DFT results

When the gas-phase EI fragmentation pathway CHClBrI + e⁻ → CHBrI + Cl⁺ + 2e⁻ is calculated with PBE0-D3(BJ)//ωB97X-D3(BJ), the thermodynamic threshold (T = 0 K) is 16.06 eV.
When the gas-phase EI fragmentation pathway SnCl2(AsH3) + e⁻ → SnCl(AsH3) + Cl⁺ + 2e⁻ is calculated with r²SCAN-D4//ωB97X-D3(BJ) (remark: not checked against measurements), the thermodynamic threshold (T = 0 K) is 17.00 eV.